SbB3O6 (No. 5) by PET-OMAD-S (machine-learned potential) (remark: without LO-TO splitting) -> maximum zone-center phonon frequency (no LO-TO splitting) 1456 cm^-1
LiHfIrPb (No. 216) by r²SCAN -> density ρ 14.09 g/cm3, nearest-neighbor distance averaged over all atoms 2.818 angstrom, cell parameter a 6.508 angstrom, average of the 8 shortest interatomic distances from the Pb site 2.818 angstrom
InGa4P2Sb3 (No. 160), pressurized to 4 GPa by r²SCAN -> ΔV/V_0 -5.651 %
LuCo4Ga (F-43m) by GGA-PBEsol (remark: without LO-TO splitting) -> maximum zone-center phonon frequency (no LO-TO splitting) 345 cm^-1